Simulation summary

compound  symmetry  case  functional  result
orthorhombic Al$_3$P$_2$As  Imm2  +2% uniaxial strain along [001]  DFT (PBEsol)  cell volume per atom 21 Å³/atom
rhombohedral ScZnInO$_4$  R3m  +3% biaxial strain in the (0001) plane  DFT-LDA  energy difference ΔE with respect to the unstrained lattice 21.15 meV atom⁻¹; mean biaxial stress (tension positive) 8.631 GPa
Ta2NbN3  P-62m  at 8 GPa  RPBE  calculated band gap 0.0 eV
YLaSi2O7  C2  -  DFT (PBEsol)  heat of formation -3.3 eV/atom